DFT results

1. 4H-SiC, niobium-on-silicon substitution, 4H polytype, quasi-cubic (k) Si site, charge +1, no free-carrier scattering, 1e20 defects/cm³, averaged over directions: r2SCAN + T-matrix and Boltzmann transport (remark: this method missed its lab check on dopants that give free carriers; the defect's scattering is probably a little low) lattice thermal conductivity at 300 K with defect scattering from force-constant changes only 266 W/mK
2. GaInZnO4 (space group R3m), hydrogen-on-oxygen substitution, ordered model, (1 Ga + 3 Zn)-coordinated O site, charge +1, no free-carrier scattering, 1e20 defects/cm³: HSE06 (partly with r2SCAN force constants) + T-matrix and Boltzmann transport (remark: the same calculation in r2SCAN missed its lab check on dopants that give free carriers; the defect's scattering is probably a little low; the real, disordered material conducts heat much less well) lattice thermal conductivity perpendicular to the c axis at 300 K 22.7 W/mK, κL ∥ c at 300 K 17.0 W/mK
3. 2H-AlN, iron-on-aluminum substitution, charge -1, 4 unpaired electrons, no free-carrier scattering, averaged over directions: r2SCAN + T-matrix and Boltzmann transport (remark: this method missed its lab check on dopants that give free carriers; the defect's scattering is probably a little low; leaves out scattering by the defect's spin or reorientation) lattice thermal conductivity at 300 K for a defect concentration of 1 × 10¹⁷ cm⁻³ 343 W/mK, lattice thermal conductivity at 300 K for a defect concentration of 1 × 10¹⁸ cm⁻³ 334 W/mK, phonon thermal conductivity at 300 K and a defect density of 1 × 10¹⁹ cm⁻³ 280 W/mK, 300 K lattice thermal conductivity at a defect density of 1E20 cm-3 153 W/mK, lattice thermal conductivity at 300 K for a defect concentration of 1 × 10²¹ cm⁻³ 56.7 W/mK
4. bixbyite In2O3 (space group Ia-3), Fe on In's site, S6-symmetric In site, charge +2, 3 unpaired electrons, no free-carrier scattering, 1e20 defects/cm³: PBEsol (partly with r2SCAN force constants) + T-matrix and Boltzmann transport (remark: the same calculation in r2SCAN missed its lab check on dopants that give free carriers; the defect's scattering is probably a little low; leaves out scattering by the defect's spin or reorientation; the change in the bonds probably reaches beyond the atoms calculated) lattice thermal conductivity at 300 K with defect scattering from force-constant changes only 11.4 W/mK
5. zinc-blende GaAs (space group F-43m), silicon at an interstitial site, charge +2, no free-carrier scattering: PBEsol (partly with r2SCAN force constants) + T-matrix and Boltzmann transport (remark: the same calculation in r2SCAN missed its lab check on dopants that give free carriers; the defect's scattering is probably a little low; from a small supercell, whose images affect the defect strongly) lattice thermal conductivity at 300 K for a defect concentration of 1 × 10¹⁷ cm⁻³ 35.9 W/mK, lattice thermal conductivity at 300 K for a defect concentration of 1 × 10¹⁸ cm⁻³ 35.7 W/mK, phonon thermal conductivity at 300 K and a defect density of 1 × 10¹⁹ cm⁻³ 33.5 W/mK, 300 K lattice thermal conductivity at a defect density of 1E20 cm-3 24.1 W/mK, lattice thermal conductivity at 300 K for a defect concentration of 1 × 10²¹ cm⁻³ 12.3 W/mK
6. alpha-Al2O3 (space group R-3c), Pb on Al's site, charge +1, no free-carrier scattering, 1e20 defects/cm³, averaged over directions: HSE06 (partly with r2SCAN force constants) + T-matrix and Boltzmann transport (remark: the same calculation in r2SCAN missed its lab check on dopants that give free carriers; the defect's scattering is probably a little low; may not be converged in the phonon mesh) lattice thermal conductivity at 300 K with defect scattering from force-constant changes only 32.8 W/mK
7. alpha-Ga2O3, hydrogen at an interstitial site, charge +1, no free-carrier scattering, averaged over directions: HSE06 (partly with r2SCAN force constants) + T-matrix and Boltzmann transport (remark: the same calculation in r2SCAN missed its lab check on dopants that give free carriers; the defect's scattering is probably a little low) lattice thermal conductivity at 300 K for a defect concentration of 1 × 10¹⁷ cm⁻³ 14.7 W/mK, lattice thermal conductivity at 300 K for a defect concentration of 1 × 10¹⁸ cm⁻³ 14.7 W/mK, phonon thermal conductivity at 300 K and a defect density of 1 × 10¹⁹ cm⁻³ 14.6 W/mK, 300 K lattice thermal conductivity at a defect density of 1E20 cm-3 13.9 W/mK, lattice thermal conductivity at 300 K for a defect concentration of 1 × 10²¹ cm⁻³ 10.2 W/mK
8. zinc-blende GaP (space group F-43m), hydrogen at an interstitial site, charge -1, no free-carrier scattering: r2SCAN + T-matrix and Boltzmann transport (remark: this method missed its lab check on dopants that give free carriers; the defect's scattering is probably a little low; may not be converged in the phonon mesh) lattice thermal conductivity at 300 K for a defect concentration of 1 × 10¹⁷ cm⁻³ 102 W/mK, lattice thermal conductivity at 300 K for a defect concentration of 1 × 10¹⁸ cm⁻³ 93.5 W/mK, phonon thermal conductivity at 300 K and a defect density of 1 × 10¹⁹ cm⁻³ 68.7 W/mK, 300 K lattice thermal conductivity at a defect density of 1E20 cm-3 38.2 W/mK, lattice thermal conductivity at 300 K for a defect concentration of 1 × 10²¹ cm⁻³ 18.1 W/mK
9. cubic BAs (space group F-43m), Cr on B's site, charge +1, 2 unpaired electrons, no free-carrier scattering, 1e20 defects/cm³: r2SCAN + T-matrix and Boltzmann transport (remark: this method missed its lab check on dopants that give free carriers; leaves out scattering by the defect's spin or reorientation) κL (300 K, defect mass perturbation only) 359 W/mK, lattice thermal conductivity at 300 K with defect scattering from force-constant changes only 134 W/mK
10. rutile SnO2 (space group P42/mnm), magnesium-on-tin substitution, charge -2, no free-carrier scattering, 1e20 defects/cm³, averaged over directions: r2SCAN + T-matrix and Boltzmann transport (remark: this method missed its lab check on dopants that give free carriers; the defect's scattering is probably a little low) lattice thermal conductivity at 300 K with defect scattering from force-constant changes only 37.3 W/mK
11. zinc-blende InP (space group F-43m), niobium-on-indium substitution, charge +2, no free-carrier scattering, 1e20 defects/cm³: PBEsol (partly with r2SCAN force constants) + T-matrix and Boltzmann transport (remark: the same calculation in r2SCAN missed its lab check on dopants that give free carriers; the defect's scattering is probably a little low; from a small supercell, whose images affect the defect strongly) lattice thermal conductivity at 300 K with defect scattering from force-constant changes only 20.0 W/mK